1. bare ruthenium(0001), reaction Hf(MeCp)2Me(OMe) → Hf(MeCp)2(OMe)* + Me* (Hf(MeCp)2Me(OMe) = methoxo(methyl)bis(methylcyclopentadienyl)hafnium) at a full inhibitor layer of butylphosphonic acid (bound by BuPO3H2 → PC4H10O3* + ½ H2; 5.7 per nm²), cell footprint 1.57 nm², gas pressure set to 10 Pa: transition-state theory on r2SCAN+rVV10 (remark: not checked against measurements; a surface atom is drawn up, over an unknown barrier; from a constrained structure, not a true saddle; the final products' energy is unknown; the reference layer relaxed to a lower form; the top may be a constrained point on the way into the layer; with estimated vibrations) log10 of the site-normalized net reaction rate in s⁻¹ at 150 °C, with competing channels neglected -83.7, log10 of the site-normalized net reaction rate in s⁻¹ at 250 °C, with competing channels neglected -68.6, log10 of the site-normalized net reaction rate in s⁻¹ at 350 °C, with competing channels neglected -58.3
2. bare tungsten(110), reaction [C2H5O]* + Hf(MeCp)2Me(OMe) → Me* + [C2H5O]Hf(MeCp)2(OMe) (Hf(MeCp)2Me(OMe) = methoxo(methyl)bis(methylcyclopentadienyl)hafnium) at a full inhibitor layer of ethanol (bound by EtOH → C2H5O* + ½ H2; 6.7 per nm²), less one molecule per cell,, cell footprint 1.48 nm², gas pressure set to 10 Pa: transition-state theory on rev-vdW-DF2//r2SCAN+rVV10 (remark: not checked against measurements; a higher saddle may lie on the way; an inhibitor lifts off the surface, over an unknown barrier; from a constrained structure, not a true saddle; includes a rearrangement of the surface; the reference layer relaxed to a lower form; the top may be a constrained point on the way into the layer; with estimated vibrations) log10 of the site-normalized net reaction rate in s⁻¹ at 150 °C, with competing channels neglected -29.5, log10 of the site-normalized net reaction rate in s⁻¹ at 250 °C, with competing channels neglected -24.8, log10 of the site-normalized net reaction rate in s⁻¹ at 350 °C, with competing channels neglected -21.7
3. amorphous SiO2 surface with an OH density of 4.1 nm⁻², reaction OH* + CF3COOH → O2CCF3* + H2O, cell footprint 1.45 nm², gas pressure set to 10 Pa: transition-state theory on optB88-vdW//r2SCAN+rVV10 (remark: r2SCAN+rVV10 missed its lab check on sticking probabilities; one patch of a glass that a learned potential made; the slab has a lower form) log10 of the site-normalized net reaction rate in s⁻¹ at 150 °C, with competing channels neglected -3.1, log10 of the site-normalized net reaction rate in s⁻¹ at 250 °C, with competing channels neglected -2.9, log10 of the site-normalized net reaction rate in s⁻¹ at 350 °C, with competing channels neglected -2.8, log10 of the site-normalized net reaction rate in s⁻¹ at 450 °C, with competing channels neglected -2.7
4. pristine TiN(100), reaction [C2H3O2]* + Mo(MeCp)(CO)2(NO) → [C2H3O2]Mo(MeCp)(CO)(NO)* + CO (Mo(MeCp)(CO)2(NO) = dicarbonyl(methylcyclopentadienyl)(nitrosyl)molybdenum) at a full inhibitor layer of acetic acid (bound by AcOH → C2H3O2* + ½ H2; 5.6 per nm²), cell footprint 1.78 nm², gas pressure set to 10 Pa: transition-state theory on optB88-vdW//r2SCAN+rVV10 (remark: not checked against measurements; a higher saddle may lie on the way; an unconfirmed saddle; other bonds change too; with estimated vibrations) log10 of the site-normalized net reaction rate in s⁻¹ at 150 °C, with competing channels neglected -22.9, log10 of the site-normalized net reaction rate in s⁻¹ at 250 °C, with competing channels neglected -19.2, log10 of the site-normalized net reaction rate in s⁻¹ at 350 °C, with competing channels neglected -16.7
5. amorphous Al2O3 with 7.2 OH per nm², reaction O-H* + HfCpCl3 → O-HfCl3* + CpH (HfCpCl3 = trichloro(cyclopentadienyl)hafnium), 1.11 nm² cell, gas at 10 Pa: transition-state theory on rev-vdW-DF2//r2SCAN+rVV10 (remark: this method missed its lab check on sticking probabilities; a higher saddle may lie on the way; includes a surface proton's move; one patch of a glass that a learned potential made; other bonds change too; the slab has a lower form; with estimated vibrations) log10 of the site-normalized net reaction rate in s⁻¹ at 150 °C, with competing channels neglected 0.9, log10 of the site-normalized net reaction rate in s⁻¹ at 250 °C, with competing channels neglected 1.8, log10 of the site-normalized net reaction rate in s⁻¹ at 350 °C, with competing channels neglected 1.0, log10 of the site-normalized net reaction rate in s⁻¹ at 450 °C, with competing channels neglected 0.4
6. amorphous Ta2O5 surface with an OH density of 4.7 nm⁻², reaction Si(nPr)(OMe)3 → Si(nPr)(OMe)2* + OMe* (Si(nPr)(OMe)3 = trimethoxy(propyl)silane), cell footprint 1.27 nm², gas pressure set to 10 Pa: transition-state theory on ωB97M-V//r2SCAN+rVV10 (remark: r2SCAN+rVV10 missed its lab check on sticking probabilities; one patch of a glass that a learned potential made; the product can fall back, so it assumes a further step that takes 1 s; the slab has a lower form) log10 of the site-normalized net reaction rate in s⁻¹ at 150 °C, with competing channels neglected -1.3, log10 of the site-normalized net reaction rate in s⁻¹ at 250 °C, with competing channels neglected -2.6, log10 of the site-normalized net reaction rate in s⁻¹ at 350 °C, with competing channels neglected -4.8, log10 of the site-normalized net reaction rate in s⁻¹ at 450 °C, with competing channels neglected -6.5
7. amorphous Si3N4 surface with 4.3 NH2 nm⁻² and 4.3 NH nm⁻², reaction C2H2N3* + H* → triazole at a full inhibitor layer of 1,2,4-triazole (bound by triazole + NH2* → C2H2N3* + NH3; 3.4 per nm²), lateral cell area: 1.16 nm²: transition-state theory on rev-vdW-DF2//r2SCAN+rVV10 (remark: r2SCAN+rVV10 missed its lab check on layers' densities and losses; a higher saddle may lie on the way; its edge-sharing tetrahedra may be unusually reactive; one patch of a glass that a learned potential made; the loss may only thin the layer; the slab has a lower form) log10 of the site-normalized net reaction rate in s⁻¹ at 150 °C, with competing channels neglected -23.2, log10 of the site-normalized net reaction rate in s⁻¹ at 250 °C, with competing channels neglected -15.4, log10 of the site-normalized net reaction rate in s⁻¹ at 350 °C, with competing channels neglected -10.1, log10 of the site-normalized net reaction rate in s⁻¹ at 450 °C, with competing channels neglected -6.3
8. amorphous HfO2 surface with an OH density of 6.7 nm⁻², reaction O-H* + SiMe3Cl → O-SiMe3* + HCl (SiMe3Cl = chlorotrimethylsilane), cell footprint 1.19 nm², gas pressure set to 10 Pa: transition-state theory on HSE06-D3(BJ)//r2SCAN+rVV10 (remark: r2SCAN+rVV10 missed its lab check on sticking probabilities; a lower path may exist; one patch of a glass that a learned potential made; the adsorbed product is no minimum) log10 of the site-normalized net reaction rate in s⁻¹ at 150 °C, with competing channels neglected -0.6, log10 of the site-normalized net reaction rate in s⁻¹ at 250 °C, with competing channels neglected -0.5, log10 of the site-normalized net reaction rate in s⁻¹ at 350 °C, with competing channels neglected -0.4, log10 of the site-normalized net reaction rate in s⁻¹ at 450 °C, with competing channels neglected -0.3
9. bare copper(111), reaction HfCp(NMe2)3 → Hf(C5H5)(NMe2)2* + NMe2* (HfCp(NMe2)3 = (cyclopentadienyl)tris(dimethylamido)hafnium) at a full inhibitor layer of 1-hexyne (bound by BuCCH → C6H9* + ½ H2; 6.1 per nm²), less one molecule per cell,, cell footprint 1.48 nm², gas pressure set to 10 Pa: transition-state theory on rev-vdW-DF2//r2SCAN+rVV10 (remark: not checked against measurements; a surface atom is drawn up, over an unknown barrier; from a constrained structure, not a true saddle; the final products' energy is unknown; with estimated vibrations) log10 of the site-normalized net reaction rate in s⁻¹ at 150 °C, with competing channels neglected -52.6, log10 of the site-normalized net reaction rate in s⁻¹ at 250 °C, with competing channels neglected -43.6, log10 of the site-normalized net reaction rate in s⁻¹ at 350 °C, with competing channels neglected -37.4
10. amorphous TiO2 surface with an OH density of 4.1 nm⁻², reaction O-H* + MoO2Cl2 → O-MoO2Cl* + HCl, cell footprint 1.46 nm², gas pressure set to 10 Pa: transition-state theory on ωB97M-V//r2SCAN+rVV10 (remark: r2SCAN+rVV10 missed its lab check on sticking probabilities; a higher saddle may lie on the way; one patch of a glass that a learned potential made) log10 of the site-normalized net reaction rate in s⁻¹ at 150 °C, with competing channels neglected 4.3, log10 of the site-normalized net reaction rate in s⁻¹ at 250 °C, with competing channels neglected 4.2, log10 of the site-normalized net reaction rate in s⁻¹ at 350 °C, with competing channels neglected 4.2, log10 of the site-normalized net reaction rate in s⁻¹ at 450 °C, with competing channels neglected 4.0
11. bare platinum(111), reaction MoCl5 → MoCl5* (between the inhibitors) at a full inhibitor layer of trimethoxy(propyl)silane (bound by Si(nPr)(OMe)3 → SiC6H15O3* + ½ H2; 1.8 per nm²), cell footprint 1.67 nm², gas pressure set to 10 Pa: transition-state theory on rev-vdW-DF2//r2SCAN+rVV10 (remark: not checked against measurements; from a constrained structure, not a true saddle; its electronic state is in doubt; the adsorbed precursor is ionized, so this holds only at about one per cell; the inhibitors move aside, over an unknown barrier; the product can fall back, so it assumes a further step that takes 1 s; the top may be a constrained point on the way into the layer; with estimated vibrations) log10 of the site-normalized net reaction rate in s⁻¹ at 250 °C, with competing channels neglected -2.2, log10 of the site-normalized net reaction rate in s⁻¹ at 400 °C, with competing channels neglected -4.8, log10 of the site-normalized net reaction rate in s⁻¹ at 550 °C, with competing channels neglected -6.4
12. bare WC(0001), ending in W, reaction Hf(NMe2)4 → Hf(NMe2)3* + NMe2* (Hf(NMe2)4 = tetrakis(dimethylamido)hafnium), cell footprint 0.88 nm², gas pressure set to 10 Pa: transition-state theory on r2SCAN+rVV10 (remark: this method missed its lab check on sticking probabilities; crowded by its periodic images; the product can fall back, so it assumes a further step that takes 1 s; with estimated vibrations) log10 of the site-normalized net reaction rate in s⁻¹ at 150 °C, with competing channels neglected -6.8, log10 of the site-normalized net reaction rate in s⁻¹ at 250 °C, with competing channels neglected -5.6, log10 of the site-normalized net reaction rate in s⁻¹ at 350 °C, with competing channels neglected -4.8, log10 of the site-normalized net reaction rate in s⁻¹ at 450 °C, with competing channels neglected -4.2
13. bare Mo(110), reaction Mo(NtBu)2(NMe2)2 → Mo(NtBu)(NMe2)2* + NtBu* (Mo(NtBu)2(NMe2)2 = bis(tert-butylimido)bis(dimethylamido)molybdenum) at a full inhibitor layer of butylphosphonic acid (bound by BuPO3H2 → PC4H10O3* + ½ H2; 5.9 per nm²), less one molecule per cell,, 1.54 nm² cell, gas at 10 Pa: transition-state theory on r2SCAN+rVV10 (remark: not checked against measurements; a structure isn't fully relaxed; a surface atom is drawn up, over an unknown barrier; from a constrained structure, not a true saddle; its electronic state is in doubt; the final products' energy is unknown; the reference layer relaxed to a lower form; with estimated vibrations) log10 of the site-normalized net reaction rate in s⁻¹ at 150 °C, with competing channels neglected -90.2, log10 of the site-normalized net reaction rate in s⁻¹ at 250 °C, with competing channels neglected -74.2, log10 of the site-normalized net reaction rate in s⁻¹ at 350 °C, with competing channels neglected -63.3